First-principles data

monoclinic SrAgI2Br [C2, No. 5]; GW (G0W0@r2SCAN); calculated band-gap energy 4.34 eV
Ba2Cu3AgO4 [C2/m], at 3 GPa; HSE06; maximum first-shell bond length around barium 2.926 Å; dilatation ΔV/V -4.378 %